Simulation summary

Formula; Symmetry; System; Theory; Remark; Result
Pt2InSn; P-6m2, No. 187; (11-20) surface plane; r2SCAN; -; E_surf 1.17 J m⁻²
P42/nmc ZrO2(001) on Fd-3m Ge(100); -; -; r2SCAN+rVV10; -; "W_sep 0.809 J m⁻²; shortest distance across the interface 1.93 Å; interface dipole Δ -0.104 eV"
face-centered cubic Pt(100)/orthorhombic AlGaN2(100) [wurtzite (11-20)] interface, lattice match 4; -; -; r2SCAN+rVV10 with HSE06 band edges; this method failed a lab check: a barrier's change between two metals on one substrate; "n-type SBH 2.29 eV; p-type SBH 2.10 eV"
Pm-3m SrTiO3(110) on I-42d CuGaS2(101); -; -; r2SCAN+rVV10; -; "W_sep 0.562 J m⁻²; shortest distance across the interface 1.86 Å; interface dipole Δ -0.793 eV"